With r2SCAN, we obtain for interstitial lithium atom at a 90° Shockley partial dislocation in Ge [Fd-3m, No. 227] (Burgers vector 1/6⟨112⟩, line along ⟨110⟩, glide plane (111), core structure: glide set, with the double-period reconstruction, one defect per 16.1 Å of line) a distance from Li to its nearest atom (in the bulk, charge +1) of 2.54 Å and a Löwdin charge of Li (in the bulk, charge +1) of 0.75 e.